orthorhombic MgCd2As2 in Ibca, No. 73, temperature: 300; Boltzmann equation in PET-MAD, on a structure that the potential relaxed and DFT didn't; MLIP-BTE fraction of phonon thermal conductivity arising from intermode tunneling at 300 K 38.10 %; 4ph share of the total scattering rate of heat-carrying phonons at 300 K (phonon BTE with an ML potential) 15.6 %; MLIP-BTE mean free path Λ_50 at 50% thermal conductivity accumulation at 300 K 35.9 nm; BTE-calculated a-axis lattice thermal conductivity κ_L at T = 300 K using a machine learning potential (MLP) 0.68 W/m·K; phononic thermal conductivity κ_ph parallel to the crystallographic b axis at 300 K from the BTE with a machine learning potential (MLP) 0.66 W/m·K; c-axis κ_lat at 300 K from Boltzmann transport with a machine-learned force field 0.56 W/m·K
monoclinic BiRuSe in P2_1/c, No. 14, temperature: 300; Boltzmann equation in PET-MAD, on a structure that the potential relaxed and DFT didn't; MLIP-BTE fraction of phonon thermal conductivity arising from intermode tunneling at 300 K 0.55 %; 4ph share of the total scattering rate of heat-carrying phonons at 300 K (phonon BTE with an ML potential) 2.0 %; MLIP-BTE mean free path Λ_50 at 50% thermal conductivity accumulation at 300 K 110.3 nm; BTE-calculated a-axis lattice thermal conductivity κ_L at T = 300 K using a machine learning potential (MLP) 11.38 W/m·K; phononic thermal conductivity κ_ph parallel to the crystallographic b axis at 300 K from the BTE with a machine learning potential (MLP) 11.41 W/m·K; c-axis κ_lat at 300 K from Boltzmann transport with a machine-learned force field 11.77 W/m·K
hexagonal YZn3N3 in P6_3/mmc, No. 194, temperature: 300; Boltzmann equation in PET-MAD, on a structure that the potential relaxed and DFT didn't; MLIP-BTE fraction of phonon thermal conductivity arising from intermode tunneling at 300 K 3.93 %; 4ph share of the total scattering rate of heat-carrying phonons at 300 K (phonon BTE with an ML potential) 7.5 %; MLIP-BTE mean free path Λ_50 at 50% thermal conductivity accumulation at 300 K 14.6 nm; BTE-calculated a-axis lattice thermal conductivity κ_L at T = 300 K using a machine learning potential (MLP) 8.49 W/m·K; phononic thermal conductivity κ_ph parallel to the crystallographic b axis at 300 K from the BTE with a machine learning potential (MLP) 8.49 W/m·K; c-axis κ_lat at 300 K from Boltzmann transport with a machine-learned force field 6.93 W/m·K
HgNiO2 in R-3m, temperature: 300; Boltzmann equation in PET-OMat, on a structure that the potential relaxed and DFT didn't; MLIP-BTE fraction of phonon thermal conductivity arising from intermode tunneling at 300 K 0.65 %; 4ph share of the total scattering rate of heat-carrying phonons at 300 K (phonon BTE with an ML potential) 7.4 %; MLIP-BTE mean free path Λ_50 at 50% thermal conductivity accumulation at 300 K 69.1 nm; BTE-calculated a-axis lattice thermal conductivity κ_L at T = 300 K using a machine learning potential (MLP) 14.03 W/m·K; phononic thermal conductivity κ_ph parallel to the crystallographic b axis at 300 K from the BTE with a machine learning potential (MLP) 14.03 W/m·K; c-axis κ_lat at 300 K from Boltzmann transport with a machine-learned force field 28.51 W/m·K
tetragonal CrV2SiO10 in P-4, No. 81, temperature: 300; Boltzmann equation in PET-MAD, on a structure that the potential relaxed and DFT didn't; MLIP-BTE fraction of phonon thermal conductivity arising from intermode tunneling at 300 K 8.18 %; 4ph share of the total scattering rate of heat-carrying phonons at 300 K (phonon BTE with an ML potential) 11.9 %; MLIP-BTE mean free path Λ_50 at 50% thermal conductivity accumulation at 300 K 23.7 nm; BTE-calculated a-axis lattice thermal conductivity κ_L at T = 300 K using a machine learning potential (MLP) 6.26 W/m·K; phononic thermal conductivity κ_ph parallel to the crystallographic b axis at 300 K from the BTE with a machine learning potential (MLP) 6.26 W/m·K; c-axis κ_lat at 300 K from Boltzmann transport with a machine-learned force field 1.85 W/m·K
Li2SiS3 in Imm2, temperature: 300; Boltzmann equation in PET-MAD, on a structure that the potential relaxed and DFT didn't; MLIP-BTE fraction of phonon thermal conductivity arising from intermode tunneling at 300 K 0.93 %; 4ph share of the total scattering rate of heat-carrying phonons at 300 K (phonon BTE with an ML potential) 13.1 %; MLIP-BTE mean free path Λ_50 at 50% thermal conductivity accumulation at 300 K 72.9 nm; BTE-calculated a-axis lattice thermal conductivity κ_L at T = 300 K using a machine learning potential (MLP) 23.39 W/m·K; phononic thermal conductivity κ_ph parallel to the crystallographic b axis at 300 K from the BTE with a machine learning potential (MLP) 8.68 W/m·K; c-axis κ_lat at 300 K from Boltzmann transport with a machine-learned force field 9.70 W/m·K
orthorhombic ZnO in Ima2, No. 46, temperature: 300; Boltzmann equation in PET-MAD, on a structure that the potential relaxed and DFT didn't; MLIP-BTE fraction of phonon thermal conductivity arising from intermode tunneling at 300 K 3.76 %; 4ph share of the total scattering rate of heat-carrying phonons at 300 K (phonon BTE with an ML potential) 9.6 %; MLIP-BTE mean free path Λ_50 at 50% thermal conductivity accumulation at 300 K 109.1 nm; BTE-calculated a-axis lattice thermal conductivity κ_L at T = 300 K using a machine learning potential (MLP) 7.31 W/m·K; phononic thermal conductivity κ_ph parallel to the crystallographic b axis at 300 K from the BTE with a machine learning potential (MLP) 8.95 W/m·K; c-axis κ_lat at 300 K from Boltzmann transport with a machine-learned force field 13.88 W/m·K [observed: ZnO (P63mc): thermal conductivity 54 W/(m K) (single crystal, along c, 300 K); ZnO (wurtzite, P63mc): thermal conductivity 60 W/(m K) (in the basal plane)]
orthorhombic Y2TiO5 in Pnma, No. 62, temperature: 300; Boltzmann equation in PET-MAD, on a structure that the potential relaxed and DFT didn't; MLIP-BTE fraction of phonon thermal conductivity arising from intermode tunneling at 300 K 8.00 %; 4ph share of the total scattering rate of heat-carrying phonons at 300 K (phonon BTE with an ML potential) 4.0 %; MLIP-BTE mean free path Λ_50 at 50% thermal conductivity accumulation at 300 K 41.8 nm; BTE-calculated a-axis lattice thermal conductivity κ_L at T = 300 K using a machine learning potential (MLP) 4.19 W/m·K; phononic thermal conductivity κ_ph parallel to the crystallographic b axis at 300 K from the BTE with a machine learning potential (MLP) 9.92 W/m·K; c-axis κ_lat at 300 K from Boltzmann transport with a machine-learned force field 6.13 W/m·K